DFT results

a single gas-phase pair of neutral F and K atoms (lowest electronic state found, relative to the separate atoms) was studied in scalar-relativistic MP2 (remark: not checked against measurements), where its interatomic potential energy U(r) at r = 1.5 Å equals 0.335 eV, its interatomic potential energy U(r) at r = 1.6 Å equals -1.826 eV and its interatomic potential energy U(r) at r = 1.8 Å equals -4.234 eV.
Within DFT (PBEsol), the step edge parallel to [1-210] (vicinal tilt toward (10-10)) between (10-11) terraces of Ru (P63/mmc, #194) (unreconstructed, terrace ending in a close pair of planes, one layer high, from the vicinal (20-21) surface with terraces 8.5 Å wide, lowest-energy edge termination in PBEsol, whose least coordinated atom is Ru with 8 neighbours, for the Ru atom with 10 neighbours within 3.15 Å) is found to have an atomic shift from the bulk-truncated position perpendicular to the vicinal plane (positive toward the vacuum) of -0.01 Å, a mean bond strain with respect to the bulk crystal of -0.5 % and an εd − EF (occupied states only) of -2.98 eV.
the gas-phase reaction e + Sr(O2CH) → Sr⁺ + O2CH + 2e was studied in ωB97M-V//ωB97X-D3(BJ) (remark: not checked against measurements), where its 0 K thermochemical threshold energy equals 10.42 eV.
Migration of the Si_Cu–V_Cu pair in fcc Cu (path: the lowest for long-range travel) was studied in DFT (PBEsol), where its migration barrier equals 0.72 eV.
Within DFT (r2SCAN), an O atom (bonded to 1 In and 3 Zn; 3.25 Å from the defect) at an O vacancy (charge +2; the missing O was bonded to 1 In and 3 Zn; nearest metals Zn at 2.0 Å, In at 2.2 Å, Zn at 2.4 Å, Zn at 2.7 Å and Zn at 3.3 Å) in amorphous InGaZnO4 (remark: not checked against measurements; a learned potential made the glass; includes a lasting rearrangement of the glass; without the cell's charged background, about 0.2 eV higher per unit of positive charge; with the core hole its sign may differ) is found to have an O 1s binding energy shift in the initial-state approximation, relative to the O mean in the pristine film of 0.34 eV and a ΔEB(O 1s, initial state) with respect to the same site in the defect-free cell of 0.23 eV.
C at an interstitial site (C_i) in low quartz (SiO2) (charge +1, spin 1/2, about C1 symmetry) was studied in DD-PBE0 on HSE06 geometries (remark: a lower, rearranged state exists), where its net unpaired spin on all carbon atoms combined equals 0.20 electrons, its net unpaired spin on all oxygen atoms combined equals 0.60 electrons and its net unpaired spin on all silicon atoms combined equals 0.20 electrons.
Interstitial Na in monoclinic ZrO2 (P21/c) was studied in r2SCAN with HSE06 band edges + a polaron self-interaction correction (remark: a lower state may be missing; such peaks were too low in GaN), where its photoluminescence peak energy for radiative recombination of a valence-band hole with the defect in charge state 0 equals 3.92 eV.
Within HSE06 on r2SCAN geometries, Sn on N's site at the coherent twin boundary on (111) in BN (F-43m) (a rotation twin, charge -1) (remark: not checked against measurements) is found to have a dopant segregation energy at the site closest to the fault plane, taken from the side of the polar fault with the lower dopant energy, negative values meaning segregation is favored of -0.287 eV.